With revPBE, we obtain for RbW2O6 (Fd-3m) (+1.6% biaxial strain in the (001) plane) (remark: doubtful: the average over energy may be far from the value at the Fermi level itself, and can even change the other way) an electronic DOS in a window of about ±0.4 eV centered on the Fermi energy of 0.498 states/eV per atom.
With PBE+D3, we obtain for Ga5AlN6 (R3, rhombohedral) an average electron effective mass of 0.19 m_e.
With r2SCAN, we obtain for ordered W0.5Mo0.5S3 (P4/mmm, tetragonal) a ρ of 3.867 g/cm^3, an average nearest-neighbour interatomic distance of 2.327 Å, a lattice parameter along the a axis of 4.662 Å, a lattice parameter c of 9.330 Å and a S-site bond length averaged over the 2 nearest neighbours of 2.331 Å.
Calculations on corundum-type In2O3 (uniaxially strained by +2.25% along [11-20]) with PBEsol yield a lattice parameter along the a axis of 5.514 Å, a lattice parameter c of 14.45 Å, a ρ of 7.163 g/cm^3, an average nearest-neighbour interatomic distance of 2.133 Å, a shortest center-to-vertex distance in the O coordination polyhedron of 2.133 Å and a maximum first-shell O–neighbour separation r_max of 2.282 Å. In experiments on unstrained In2O3 (rhombohedral, R-3c), the density is 7.31 g/cm³. In experiments on unstrained In2O3 (α, corundum, R-3c), a = 5.487, c = 14.51 Å.
With PBE, we obtain for InGaO3 (Pm-3m, cubic) an enthalpy of formation of -1.08 eV per atom.
With MACE-MPA-0 (machine-learned potential), we obtain for AgAlGe (F-43m, cubic) (remark: without LO-TO splitting) a highest-frequency Γ mode without LO–TO splitting of 221 cm^-1.
With HSE06, we obtain for LiZn2O3 (C2/c, monoclinic) (lattice fixed to that of LiMn2O3) a computed electronic band gap of 0.00 eV.
With PBE, we obtain for ilmenite MgSnO3 a reciprocal of the direction-averaged inverse hole effective mass of 1.850 m_e.
With LDA, we obtain for CeRu4P12 (Im-3, cubic) (at p = 4 GPa) (remark: without LO-TO splitting) a highest-frequency Γ mode without LO–TO splitting of 449 cm^-1.
Calculations on ordered In0.5Al0.5N (P3m1, trigonal) (lattice fixed to that of ScAlN2) with PBE0 yield a computed electronic band gap of 2.61 eV. As measured, In0.5Al0.5N (alloy, wurtzite, P63mc) has an optical gap of 2.56 eV (film, sputtered on sapphire, degenerate n-type 10^20-10^21 cm-3, Burstein-Moss shifted).
Calculations on MgZnO2 (Imma) with r2SCAN yield a relative energy E_rel (reference: R-3m ordering) of -1.206 meV per atom.
With PBE, we obtain for HfCr8B12 (Immm, orthorhombic) a cell volume per atom of 8.4 Å^3/atom.